Computed values

AM05 gives TiZrHf₂O₂ (space group #12) (remark: doubtful: it includes the strain energy of another functional's geometry) a formation energy of -1.73 eV/atom.
r²SCAN gives BiIn₄P₃ (space group #74) a formation energy of -0.17 eV/atom.
PET-OMat-S (machine-learned potential) predicts that Hg₉BeMg₂S₆Te₆ (space group #8) has a formation energy of -0.29 eV/atom.
GGA-PBEsol gives In₄ZnCa₅ (space group #123) a formation energy of -0.45 eV/atom.
HSE predicts that Zn₄Pt₅W (space group #123) (remark: doubtful: it includes the strain energy of another functional's geometry) has a formation energy of -0.61 eV/atom.
GGA-PBEsol gives AlCsTe₂ (space group #15) a formation energy of -0.80 eV/atom.
HSE predicts that MgS₂ (space group #205) has a formation energy of -1.04 eV/atom.
GGA-PBEsol predicts that AlFeCrHf (space group #216) has a formation energy of -0.21 eV/atom.
OFR2 gives NiCa₂ (space group #62) (remark: doubtful: it includes the strain energy of another functional's geometry) a formation energy of -0.09 eV/atom.
GGA-PBEsol predicts that Zn₄Si₃GeO₁₂ (space group #146) has a formation energy of -2.00 eV/atom.
GGA-PBEsol gives Ba2PdAu6Si (space group R-3m) a formation energy of -0.50 eV/atom.
GGA-PBEsol predicts that CdZn₃Ca₈Si₄ (space group #221) has a formation energy of -0.37 eV/atom.
r²SCAN+rVV10 predicts that Mo₈CP₃ (space group #89) has a formation energy of -0.17 eV/atom.
GGA-PBEsol gives Ag₄Au₈YLa (space group #123) a formation energy of -0.40 eV/atom.
PBEsol+D3(BJ) gives Al₂Cu₂Se₂TeS (space group #1) (remark: doubtful: it includes the strain energy of another functional's geometry) a formation energy of -0.47 eV/atom.
HSE gives CuAuSr₂ (space group #11) (remark: doubtful: it includes the strain energy of another functional's geometry) a formation energy of -0.40 eV/atom.
GGA-PBEsol gives NbFePbBaO₆ (space group #216) a formation energy of -2.15 eV/atom.
HSE predicts that Ag₃Zr₂ (space group #139) (remark: doubtful: it includes the strain energy of another functional's geometry) has a formation energy of -0.07 eV/atom.
r²SCAN+D3(BJ) predicts that Ti₂HfS₃Se₃ (space group #8) has a formation energy of -1.53 eV/atom.
r²SCAN predicts that Cd2Zn3STe4 (space group R3m) has a formation energy of -0.56 eV/atom.
PET-MAD-S 1.6 (machine-learned potential) predicts that TiV₂Ag₂S₆ (space group #12) has a formation energy of -0.95 eV/atom.
LAK gives InScYN₃ (space group #59) (remark: doubtful: it includes the strain energy of another functional's geometry) a formation energy of -1.27 eV/atom.
LDA predicts that MoCs₂OCl₅ (space group #107) (remark: doubtful: it includes the strain energy of another functional's geometry) has a formation energy of -1.94 eV/atom.
PET-OMAD-S (machine-learned potential) predicts that TcCs₂Br₄I₂ (space group #139) has a formation energy of -1.05 eV/atom.
LDA gives SrO₃ (space group #41) (remark: doubtful: it includes the strain energy of another functional's geometry) a formation energy of -1.73 eV/atom.
r²SCAN+D3(BJ)-ATM+SOC gives Al₄GaAs₃Sb₂ (space group #119) (remark: doubtful: it includes the strain energy of another functional's geometry) a formation energy of -0.39 eV/atom.
PET-OMat-S (machine-learned potential) predicts that NbNiGe (space group I4/mmm) has a formation energy of -0.44 eV/atom.
HSE predicts that Pb₃Pd₂NiLu₃ (space group #174) has a formation energy of -0.72 eV/atom.
HSE gives NiIrTiSc (space group #216) (remark: doubtful: it includes the strain energy of another functional's geometry) a formation energy of -0.76 eV/atom.
MACE-MPA-0 (machine-learned potential) predicts that In₄Sc₄Y₅ (space group #87) has a formation energy of -0.34 eV/atom.
LDA gives In₄ZnMgO₈ (space group #160) (remark: doubtful: it includes the strain energy of another functional's geometry) a formation energy of -2.04 eV/atom.
r²SCAN gives GaZn₂Ir₃ (space group #65) a formation energy of -0.34 eV/atom.